Simulation summary

Formula & Space group & Case & Method & Magnetic moment of Pd (at the transition state) [μB] & Relaxation volume (at the transition state) [Å³] & Shortest Pd-Zr distance (at the transition state) [Å] \\
\hline
zirconium & P6₃/mmc, hexagonal & Pd diffusion via vacancies, on the Zr sublattice, in a pair with one Zr vacancy & DFT-r2SCAN & 0 & -17.6 & 2.63 \\